Calculated properties

With HSE06+D3, we obtain for Ca<sub>2</sub>AsPS<sub>6</sub> (space group R3) (+1% (0001) biaxial strain) a calculated E<sub>g</sub> of 3.44 eV. With rVV10, we obtain for Y<sub>4</sub>PdZn<sub>2</sub>Al (space group R-3m) a calculated E<sub>g</sub> of 0.00 eV. Calculations on Mg<sub>2</sub>CdSe<sub>3</sub> (space group Cc) with DFT-HSE06 yield a calculated E<sub>g</sub> of 2.87 eV. With SCAN, we obtain for LaCdSi2 (space group P-3m1) a calculated E<sub>g</sub> of 0.00 eV. With DD-r2SCANH, we obtain for SnSiO<sub>4</sub> (space group Cmmm) (biaxially strained by -4.5% in the (001) plane, cell otherwise fixed) a calculated E<sub>g</sub> of 6.94 eV. Calculations on V<sub>4</sub>Mo (space group R-3m) (external pressure of 4 GPa) with DFT-HSE06 yield a calculated E<sub>g</sub> of 0.00 eV. Calculations on AlVO<sub>4</sub> (aluminium orthovanadate) (space group F-43m) (external pressure of 4.5 GPa) with HSE12s yield a calculated E<sub>g</sub> of 5.46 eV. Experimentally, CdSe (P63mc) has a band gap of 1.7 eV (bulk). Calculations on wurtzite cadmium(II) selenide with DFT-PBEsol yield a calculated E<sub>g</sub> of 0.54 eV. Calculations on NaTl2AlF6 (space group Fm-3m) with BLYP yield a calculated E<sub>g</sub> of 4.61 eV. With B3PW91, we obtain for NaLiCa<sub>2</sub>AsP (space group Pm) (periodic 2/2 multilayer) a calculated E<sub>g</sub> of 2.85 eV. With DFT-HSE06, we obtain for ScTiInAl (space group I4/mmm) (using the ZrScInAl cell parameters) a calculated E<sub>g</sub> of 0.00 eV. Calculations on In<sub>2</sub>Ga<sub>3</sub>As<sub>2</sub>Sb<sub>3</sub> (space group R3m) (-1% (10-10) biaxial strain) with DFT-PBEsol yield a calculated E<sub>g</sub> of 0.00 eV. When unstrained SnO (P4/nmm) is measured, the band gap is 0.7 eV (indirect, optical absorption). With rVV10, we obtain for romarchite (tin(II) oxide) ([110] axis strained uniaxially by -3%) a calculated E<sub>g</sub> of 0.17 eV. Calculations on TiS (space group P63/mmc) (-2.4% uniaxial strain along [1-100]) with DFT-PBEsol yield a calculated E<sub>g</sub> of 0.00 eV. With SCAN0, we obtain for CuGa<sub>3</sub>As<sub>2</sub>Se<sub>2</sub> (space group P-4m2) (external pressure of 1.5 GPa) a calculated E<sub>g</sub> of 1.98 eV. Calculations on La<sub>3</sub>RuZn<sub>2</sub> (space group P4/mmm) with OFR2 yield a calculated E<sub>g</sub> of 0.00 eV.